First-principles data

Nb₃TaK₄N₈ (space group P-4, #81) by SevenNet-l3i5 (machine-learned potential) -> E_form -0.8 eV/atom
TaMoS₄ (space group P-6m2, #187), [0001] axis strained uniaxially by -0.5% by LDA -> average volume per atom 17 Å³/atom